Simulation summary

Q: What does DD-PBE0 on HSE06 geometries give for Al-site Ti complexed with Al-site Hf in wurtzite aluminum nitride (charge +1, spin 1/2, about Cs symmetry, nucleus: N with 2 Al at 1.88 Å, 1 Hf at 2.01 Å and 1 Ti at 2.08 Å, 2.08 Å from the atom with the most spin)?
A: The isotropic ¹⁴N hyperfine coupling a is -3.27 MHz, the axial ¹⁴N hyperfine coupling b (A∥ = a + 2b) is 1.57 MHz, the quadrupole coupling eQVzz/h of ¹⁴N is -1.13 MHz and the net spin on the atom (in its Voronoi cell) is 0.037 electrons.

Task: estimate the PBEsol on HSE06 geometries result for B-site Si complexed with B-site Al in h-boron nitride (P6_3/mmc, hexagonal) (at the measured lattice, charge 0, spin 1/2, about C1 symmetry, nucleus: N with 3 B at 1.44 to 1.45 Å, 3.12 Å from the atom with the most spin).
Answer: isotropic ¹⁴N hyperfine coupling a 11.1 MHz, axial ¹⁴N hyperfine coupling b (A∥ = a + 2b) 2.25 MHz, quadrupole coupling eQVzz/h of ¹⁴N 0.16 MHz and net spin on the atom (in its Voronoi cell) 0.056 electrons